Calculated properties

BN (F-43m, no. 216), Si incorporated on the B sublattice neighboring C incorporated on the B sublattice, q = +1, S = 1/2, approximate Cs symmetry by HSE06 (remark: this charge is never the stable one) -> total spin-up minus spin-down population of the B atoms 0.16 electrons, total spin-up minus spin-down population of the C atoms 0.61 electrons, total spin-up minus spin-down population of the N atoms 0.22 electrons, total spin-up minus spin-down population of the Si atoms 0.01 electrons